First-principles data

monoclinic YAl₃N₄ (#8), Sn incorporated on the Al sublattice, ordered alloy, Wyckoff position 2a, coordinated by 4 N at an average distance of 1.96 Å; DD-RSH-CAM (remark: a charge may not be stable; this method missed its lab check); (-/3-) CTL above the VBM: 4.19 eV; (-/3-) CTL below the CBM: 0.08 eV
alpha-aluminum oxide, Rh incorporated on the Al sublattice; HSE06 (remark: less sure for a partly filled d or f shell; the carriers may be the host's own; a charge may not be stable; the host's gap may be too narrow); (2+/+) CTL above the VBM: 0.32 eV; (2+/+) CTL below the CBM: 7.79 eV